Calculated properties

Crystal	Symmetry	System	Functional	Result	experiment
cubic SnS2	#227	-	HSE06 hybrid DFT	theoretical electronic band gap 1.98 eV	SnS2 (P-3m1): band gap = 2.17 eV
tetragonal ordered Hf0.5Zr0.5O2	#115	-	WC	average volume per atom 11.0 Å³/atom	-
trigonal W2N	#162	-	DFT (PBE)	N(E) within ~0.2 eV of E_F 0.535 states/eV per atom	-
trigonal Na2SeO3	#150	biaxial ε_∥ = +0.75%, (0001) plane	HSE06@PBE	theoretical electronic band gap 5.36 eV	-